Crystal; Space group; System; expt.; Theory; Remark; Result
Nb3Sb; Pm-3n; -; density 8.83 g/cm³ (β-W); GGA-PBEsol; -; "density 9.26 g/cm³; energy above competing phases -140 meV/atom; states at Fermi level 0.39 per eV per atom"
Sc3Ir4Al; Pmmm, #47; -; -; r²SCAN; -; formation energy -1.1 eV per atom
Hf2Si; I4/mcm; (101) surface; -; GGA-PBEsol; -; surface energy 2.4 J/m²
Cd2SiO4; Pnma, #62; -; -; r²SCAN; -; "density 5.75 g/cm³; energy above competing phases -10 meV/atom; cohesive energy 4.67 eV/atom"
Hf2AlN MAX phase; P63/mmc; -; -; r²SCAN; -; "density 10.57 g/cm³; cohesive energy 6.45 eV/atom; states at Fermi level 0.319 per eV per atom"
Sr7Mg16GaO24; Fmm2, #42; -; -; r²SCAN; -; "density 4.12 g/cm³; energy above competing phases 128 meV/atom; cohesive energy 5.11 eV/atom"
CaEu2Ga; P4/mmm, #123; -; -; r2SCAN+rVV10; -; "shear modulus 18 GPa; Young's modulus 44 GPa"
Hf2Nb2C3(10-14) surface; R-3m, #166; -; -; r²SCAN; -; surface energy 2.5 J/m²
CeTc4P2; P42/mnm, #136; -; -; r²SCAN; -; "density 9.05 g/cm³; energy above competing phases 32 meV/atom; cohesive energy 5.87 eV/atom; states at Fermi level 0.67 per eV per atom"
Ba3In4Bi4; Immm, #71; -; -; r2SCANh; -; volume 36 Å³ per atom
SrAuSi3; I4mm; -; -; r²SCAN; -; volume 19 Å³ per atom
AgMn16Cr7O32; P-1, #2; -; -; HSE; the magnetic order is undecided; "largest atomic moment 4.07 μB; magnetisation 0.06 T; lead of parallel spins over the best other order -36 meV per magnetic atom"